DFT results

We ran r2SCAN on Cu at the Σ13 (510)[001] symmetric tilt grain boundary in bcc Mo (one solute atom per 0.76 nm²) (remark: not checked against measurements) and found that its free-surface segregation energy from a substitutional site in bulk Mo (negative if bound) (solute at its most stable site on either fracture surface) is -1.85 eV.
When Si at the coincidence interface of Mo(110) with N-terminated wurtzite AlN(000-1) (one solute atom per 0.84 nm², matched at 6:5 surface cells, rotated by 19.5°, AlN strained by 1.4% and -0.6%) is calculated with r2SCAN (remark: not checked against measurements; an idealized interface, with no sites tried inside the AlN; includes a transfer of charge that parted faces wouldn't have), the free-surface segregation energy from a substitutional site in bulk Mo (negative if bound) (solute on the AlN fracture surface) is -3.26 eV.
We ran r2SCAN on Nb segregant at the coincidence interface between Mo(110) and β-Si₃N₄(0001) (areal solute density 1/1.05 nm⁻², commensurate 15:2 surface cells, θ = 19.5°, ε(Si₃N₄) = 3.6%, 1.5%) (remark: not checked against measurements; an idealized interface, with no sites tried inside the Si3N4; includes a transfer of charge that parted faces wouldn't have) and found that its free-surface segregation energy from a substitutional site in bulk Mo (negative if bound) (solute on the Si3N4 fracture surface) is -0.08 eV.
We ran r2SCAN on Mg segregant at the Al-terminated Mo(110)/α-Al₂O₃(0001) coincidence interface (areal solute density 1/0.77 nm⁻², commensurate 11:4 surface cells, θ = 7.1°, ε(Al₂O₃) = 2.4%, -3.9%) (remark: not checked against measurements; an idealized interface, with no sites tried inside the Al2O3; the cell's two interfaces act on each other across the thin layer) and found that its free-surface segregation energy from a substitutional site in bulk Mo (negative if bound) (solute on the Mo fracture surface) is -2.17 eV.
We ran r2SCAN on Sn at the coincidence boundary between Mo (110) and TiN (001) (areal solute density 1/0.84 nm⁻², commensurate 12:10 surface cells, θ = 26.2°, ε(TiN) = -1.9%, -4.1%) (remark: not checked against measurements; an idealized interface, with no sites tried inside the TiN; the fracture surfaces are metastable) and found that its free-surface segregation energy from a substitutional site in bulk Mo (negative if bound) (solute on the TiN fracture surface) is 0.13 eV.
When Re segregant at the O-terminated Mo(110)/SiO₂(0001) coincidence interface (SiO₂ as α-quartz) (areal solute density 1/1.19 nm⁻², commensurate 17:6 surface cells, θ = 4.7°, ε(SiO₂) = -0.9%, -4.3%) is calculated with r2SCAN (remark: not checked against measurements; an idealized interface, with no sites tried inside the SiO2; the partner has distorted; the conductor would break within itself first; the fracture surfaces are metastable; the bare oxygen-rich face may have a lower form), the free-surface segregation energy from a substitutional site in bulk Mo (negative if bound) (solute on the Mo fracture surface) is -0.12 eV.
When Cl solute atom at a CSL interface of Mo(110) and Ru(0001) (1 solute per 1.05 nm², 15:16 surface unit cell match, twist angle 24.7°, Ru strain 3% and 0.9%) is calculated with r2SCAN (remark: not checked against measurements; an idealized interface, with no sites tried inside the Ru), the free-surface segregation energy from a substitutional site in bulk Mo (negative if bound) (solute on the Ru fracture surface) is -5.90 eV.
We ran r2SCAN on interfacial Re in the Mo(110)/Ta-TaN(0001) coincidence interface (Ta-terminated TaN, WC structure type) (areal solute density 1/1.05 nm⁻², commensurate 15:14 surface cells, θ = 0.4°, ε(TaN) = 1.4%, -0.7%) (remark: not checked against measurements; an idealized interface, with no sites tried inside the TaN; the host has moments that may be an artifact) and found that its free-surface segregation energy from a substitutional site in bulk Mo (negative if bound) (solute on the TaN fracture surface) is 0.67 eV.